Calculated properties

With scalar-relativistic r2SCAN, we obtain for a free pair of neutral sulfur and cobalt atoms (unrestricted formalism, lowest electronic state obtained) a spin-squared expectation value ⟨S²⟩ at 0.5 Å of 0.75, a spin-squared expectation value ⟨S²⟩ at 0.6 Å of 0.76, a spin-squared expectation value ⟨S²⟩ at 0.7 Å of 0.76, a spin-squared expectation value ⟨S²⟩ at 0.8 Å of 0.76, a spin-squared expectation value ⟨S²⟩ at 0.9 Å of 0.76 and a spin-squared expectation value ⟨S²⟩ at 1 Å of 3.76.
Calculations on an isolated pair of neutral B and Nb atoms (lowest electronic state found, spin-unrestricted) with scalar-relativistic r2SCAN yield a spin-squared expectation value ⟨S²⟩ at 1.5 Å of 2.01 and a spin-squared expectation value ⟨S²⟩ at 1.6 Å of 2.01.